r²SCAN+rVV10 predicts that Gd- and Ta-codoped o-HfO2 (Pca2₁), Gd at 3.12% and Ta at 3.12% of the cation sublattice (stress-free, one quasi-random Hf30GdTaO64 cell) has a mean static permittivity (at fixed strain) of 21.4, a static permittivity along the long axis a (at fixed strain) of 19.1, a static permittivity along b (at fixed strain) of 23.3 and a static permittivity along the polar axis c (at fixed strain) of 21.8.
RPBE//rev-vdW-DF2 predicts that chd adsorbed on Rh(111) (chd: 1,3-cyclohexadiene) (remark: the same calculation in rev-vdW-DF2 missed its lab check) has an adsorption energy (negative if bound) of -0.70 eV and a formation energy (against CH4(g) and H2(g)) of 6.56 eV.
RPBE//rev-vdW-DF2 predicts that SiHOC(CH3)(CHC(CH3)(O))/NiSi2(111) (Si-terminated) (remark: the same calculation in rev-vdW-DF2 missed its lab check) has a formation energy (against CH4(g), H2O(g), SiH4(g) and H2(g)) of 5.62 eV.
r²SCAN-D4//ωB97X-D3(BJ) predicts that gaseous triaz (name: the neutral radical of the 1,3-diisopropyltriazenido ligand) (remark: not checked against measurements) has a vertical ionization energy of 8.02 eV, a vertical electron affinity of 1.07 eV and an anion vertical detachment energy of 2.23 eV.
LC-ωPBE-D3(BJ)/SMD//B3LYP-D4 predicts that the H2SO4-induced splitting of the Si–N bond in a water-solvated silicon nitride cluster (SiF3-NHSiH3) (3 further explicit waters, etchant at 1 mol/L, its parts already together, associative path) (remark: this method missed its lab check; no saddle was found, so a constrained structure stands in for it) has a Gibbs energy of the third transition state relative to the separated reactants (Si-N breaks, 25 °C) of 31.1 kJ/mol.
B3LYP-D4/C-PCM with no outer waters predicts that aqueous [Pd(OH)3(H2O)]⁻ (square planar, singlet) has a shortest bond length from Pd to hydroxide of 1.993 Å, a longest bond length from Pd to hydroxide of 2.026 Å and a bond length from Pd to water of 2.133 Å.
r2SCAN predicts that P diffusing interstitially in AlTi [P4/mmm, No. 123] (remark: not checked against measurements; run without spin, though r2SCAN would give the crystal moments) has a migration barrier for diffusion in three dimensions (without zero-point energy) of 1.73 eV and a migration barrier for diffusion in three dimensions (with zero-point energy) of 1.70 eV.
r²SCAN+rVV10 gives the reaction Si-O + H2 → Si-H + H-O of one molecule with one Si-O bond in organosilicate glass (SiCOH) with one methyl group to three Si (modelled as Si30C10O55H30) (at one 1.61 Å bond picked as typical, with the attacked Si bonded to 4 O, and the leaving O to 2 Si at an angle of 142° to the bond, in the product) (remark: the glass is a bond-switching model) a distance from the attacked Si to the leaving O of 2.87 Å, a distance from the attacked Si to the molecule's attacking H of 1.46 Å, a distance from the molecule's attacking H to the transferred H of 3.06 Å and a distance from the leaving O to the transferred H of 0.96 Å.